Simulation summary

HSE06 run on NaBS₂ (space group R3̄c), vacant S site, 18e Wyckoff site, (x, y, z) = (0.24, 0, 0.25) finished: double donor level (+2/+1) above Ev = 0.30 eV, double donor level (+2/+1) below Ec = 3.19 eV, donor level (+1/0) above Ev = 1.78 eV, donor level (+1/0) below Ec = 1.71 eV
r2SCAN+rVV10 with HSE06 band edges run on 1T-ZrS₂, P incorporated on the S sublattice finished: transition level (+3/-1) above Ev = 0.76 eV, transition level (+3/-1) below Ec = 0.91 eV